DFT results

Q: What does MS2 give for YB6 in Pm-3m, no. 221?
A: The density of states within about 0.2 eV of the Fermi level is 0.118 states/eV per atom.

Q: What does PW91 give for RuPt3GeSi3 in Pm?
A: The calculated band gap is 0.00 eV.

Q: What does rev-vdW-DF2 give for Sn6S5Se in Amm2, no. 38 (remark: doubtful: the gap is so narrow that the bands may be inverted)?
A: The hole mass (harmonic mean over directions) is 0.106 m_e.

Task: estimate the MACE-MPA-0+D3(BJ) (machine-learned potential) result for TlInP2 in R3m, no. 160 ((11-20)-plane biaxial strain: -1%).
Answer: lowest optical phonon at the zone centre (negative if imaginary) 39.06 cm⁻¹

Q: What does DFT-PBEsol give for Sr3Hf2ZrO9 in P4/mmm, no. 123 ((001)-plane biaxial strain: +1.5%)?
A: The volume is 14.2 Å³/atom.

Task: estimate the DFT-PBE result for iron pyrite (FeS2).
Answer: shear modulus (Hill average) 136.5 GPa, Young's modulus (Hill average) 317.6 GPa, elastic constant C11 399.6 GPa, elastic constant C12 35.82 GPa and elastic constant C44 112.5 GPa
In the lab, it shows a shear modulus of 125.7 GPa (pyrite, 298 K, isotropic average), a Young's modulus of 286.8 GPa (pyrite, 298 K, average value), a C11 of 379.4 GPa (pyrite, single crystal, 298 K), a C12 of 31 GPa (pyrite, single crystal, 298 K) and a C44 of 106.8 GPa (pyrite, single crystal, 301 K).

Q: What does revPBE+D3(BJ) give for wurtzite InSb ((11-20)-plane biaxial strain: +0.5%)?
A: The lowest optical phonon at the zone centre (negative if imaginary) is 22.15 cm⁻¹.

Q: What does DFT (LDA) give for ReAsF in P-6m2, no. 187 (P = 0.5 GPa)?
A: The density of states within about 0.2 eV of the Fermi level is 0.685 states/eV per atom.